Computed values

* (111) surface of iridium with 25% of its fcc hollows occupied by oxygen in a 2×2 superstructure, surface Ir atom (bonded to 9 Ir, and to S of the adsorbate; 1.2 Å below the adsorbate-free surface's top heavy atom) beside adsorbed atomic S, adsorption density 0.98 nm⁻²: r²SCAN ΔSCF on r²SCAN+rVV10 geometries iridium 4f7/2 electron binding energy below the Fermi level after calibration against a single experimental peak 60.44 eV, iridium 4f7/2 core-electron binding energy shift (ΔCEBE) from the same level in the substrate -0.37 eV, initial-state contribution to the Ir 4f7/2 core-level shift relative to the substrate peak -0.47 eV, screening component of the substrate-referenced iridium 4f7/2 binding-energy shift 0.10 eV